{"compound": "Ag₂Si₂O₅", "space_group": "I4/mcm, no. 140", "method": "DFT (r2SCAN)", "net magnetization [μ_B/atom]": 0.00}
{"compound": "Sc₇Ge₃S₄", "space_group": "I4/mmm, no. 139", "method": "DFT (r2SCAN)", "net magnetization [μ_B/atom]": 0.00}
{"compound": "Li₂Zr₃N₄", "space_group": "P6₃mc, no. 186", "method": "DFT (r2SCAN)", "net magnetization [μ_B/atom]": 0.00}
{"compound": "Y₂Ti₃O₇S₂", "space_group": "Amm2, no. 38", "method": "hybrid DFT (HSE06)", "net magnetization [μ_B/atom]": 0.00}